Calculated properties

KScC₂O₆ (R-3, #148) / DFT-PBEsol / strong optical absorption onset E_onset at 10 μm⁻¹ 4.730 eV / R(589 nm) 8.395 % / refractive index n (λ = 589 nm) 1.816 / k (589 nm) 0.000 / refractive index n (λ = 193 nm) 1.720 / k (193 nm) 0.763
C₁₈H₁₈Br₂N₂O₂ (P-1, #2) / HSE06+D3(BJ) / computed minimum direct band gap 4.503 eV / hole conductivity effective mass (directional harmonic mean) 3.990 m_0